Calculated properties

bare α-Al2O3(1-102), ordered monolayer of the phosphonic acid C8H19O3P (R-PO(OH)2 → RPO3H* + H*, R = octyl, H* on a surface anion), 2.74 molecules per nm², 2 per cell | rev-vdW-DF2 (remark: this kind of calculation missed its lab check; protons moved, so the layer isn't quite the equation's product) | monolayer thickness (from the uncoated surface's top atom to the molecules', not counting H) 7.9 Å
pristine (111) facet of Rh, ordered monolayer of the alcohol C12H26O (R-OH → RO* + ½ H2, R = dodecyl), coverage 4.02 molecules nm⁻², 1 per surface cell | rev-vdW-DF2 (remark: this kind of calculation missed its lab check) | monolayer thickness (from the uncoated surface's top atom to the molecules', not counting H) 12.1 Å
bare NiAl(110), ordered monolayer of the alcohol C12H26O (R-OH → RO* + ½ H2, R = dodecyl), 4.33 molecules per nm², 1 per cell | rev-vdW-DF2 (remark: this kind of calculation missed its lab check) | monolayer thickness (from the uncoated surface's top atom to the molecules', not counting H) 13.1 Å
pristine (111) facet of Ir, ordered monolayer of the carboxylic acid C7HF5O2 (R-COOH → RCOO* + ½ H2, R = pentafluorophenyl), coverage 3.14 molecules nm⁻², 2 per surface cell | rev-vdW-DF2 (remark: this kind of calculation missed its lab check) | monolayer thickness (from the uncoated surface's top atom to the molecules', not counting H) 8.3 Å
β-Si3N4(0001) with 6.0 OH and 6.0 NH per nm², ordered monolayer of the silanetriol C7H10O3Si (O-H* + R-Si(OH)3 → O-Si(OH)2R* + H2O, R = benzyl), 2 molecules per nm², 1 per cell | rev-vdW-DF2 (remark: this kind of calculation missed its lab check; the silanes aren't cross-linked) | monolayer thickness (from the uncoated surface's top atom to the molecules', not counting H) 4.1 Å
(001) face of bare monoclinic ZrO2, ordered monolayer of the alcohol C18H38O (R-OH → RO* + H*, R = octadecyl, H* on a surface anion), coverage 2.48 molecules nm⁻², 2 per surface cell | rev-vdW-DF2 (remark: this kind of calculation missed its lab check) | monolayer thickness (from the uncoated surface's top atom to the molecules', not counting H) 11.2 Å
pristine (0001) facet of Re, ordered monolayer of the thiol C4H10S (R-SH → RS* + ½ H2, R = butyl), coverage 4.36 molecules nm⁻², 2 per surface cell | rev-vdW-DF2 (remark: this kind of calculation missed its lab check) | monolayer thickness (from the uncoated surface's top atom to the molecules', not counting H) 5.9 Å
bare Au(111), ordered monolayer of the phosphonic acid C6H6F9O3P (R-PO(OH)2 → RPO3H* + ½ H2, R = 1H,1H,2H,2H-perfluorohexyl), 2.75 molecules per nm², 1 per cell | rev-vdW-DF2 (remark: this kind of calculation missed its lab check; without the herringbone reconstruction) | monolayer thickness (from the uncoated surface's top atom to the molecules', not counting H) 9.2 Å
bare CoSi2(111), ending in a Si-Co-Si trilayer, ordered monolayer of the thiol C4H10S (R-SH → RS* + ½ H2, R = butyl), 3.28 molecules per nm², 2 per cell | rev-vdW-DF2 (remark: this kind of calculation missed its lab check) | monolayer thickness (from the uncoated surface's top atom to the molecules', not counting H) 4.9 Å